DFT results

* tetragonal ThGa2Na2Si3O12 (I4_1/acd, No. 142): r2SCAN formation energy -2.78 eV per atom
* LaIr2Si2 (I4/mmm), (001) surface: PBEsol surface energy 1.51 J/m²
* orthorhombic scandium tantalum nitride (Sc2TaN3) (Pnma, No. 62): HSE06 calculated band gap 0.00 eV
* monoclinic WTa3SnBi3O16 (C2, No. 5): r2SCAN bulk modulus 101 GPa
* double perovskite SnMgLa2O6: NEVPT2 energy of Ni²⁺'s ³T2 band 1.08 eV, energy of Ni²⁺'s ³T1(F) band 1.82 eV, energy of Ni²⁺'s ³T1(P) band 3.40 eV
* monoclinic bismuth titanium oxide (Bi4Ti3O12) (Pc, No. 7), (4 1 -1)-oriented surface: r2SCAN surface energy 0.93 J/m²
* trigonal AlYbNaH2F4 (P321, No. 150): r2SCAN bulk modulus 54 GPa
* rhombohedral Ti3Te2S4 (R-3m, No. 166): r²SCAN+rVV10 density 4.46 g/cm³, energy above competing phases 78 meV/atom, cohesive energy 4.81 eV/atom, states at Fermi level 0.30 per eV per atom
* monoclinic SnCdAg2Se2S2 (Pc, No. 7): r²SCAN+rVV10 formation energy -0.41 eV per atom
* monoclinic sodium bismuth indium sulfide (Na2BiInS4) (P2/c, No. 13): the study of doping limits (r²SCAN+rVV10, against HSE06's band edges) p-type doping limit above the valence-band top 0.23 eV, n-type doping limit below the conduction-band bottom 0.87 eV, higher doping limit 0.87 eV
* cubic TiMnIr2 intermetallic (Fm-3m, No. 225), elements: metals: r2SCAN energy of the cheapest swap of two unlike atoms 0.59 eV
* W3BC (Cmcm), (023) surface: r2SCAN surface energy 2.79 J/m²
* tetragonal Ta2Al2LaSr3O12 (0 0 1) surface (P-4m2, No. 115): r2SCAN surface energy 1.30 J/m²
* monoclinic IrGa5Si3O15 (P2_1/m, No. 11), carriers: both: HSE06 (remark: or more) hole mass in HSE06, in the heaviest direction 50 mₑ
* rhombohedral bismuth gallium oxide (BiGaO3) (R3c, No. 161): r2SCAN hole self-trapping energy 0.46 eV, depth of the self-trapped hole's level 1.23 eV
* Ta11Ru6Hg2 (P4/nmm), (001) surface: PBEsol work function 4.47 eV